Compound; Symmetry; Case; Functional; Remark; Formation energy relative to the most stable Zr site in the extreme Co-rich limit, where a native defect has zero formation energy [eV]; Formation energy relative to the most stable Zr site in the extreme Si-rich limit, where a native defect has zero formation energy [eV]; Relative formation energy of Zr (most stable site = 0) at chemical potentials midway between the two limits [eV]
CoSi; P2₁3; Zr_{Co} defect; RPBE; "not checked against measurements; may not be converged with the cell's size; it's magnetic in only some functionals"; 3.46; 0.01; 1.73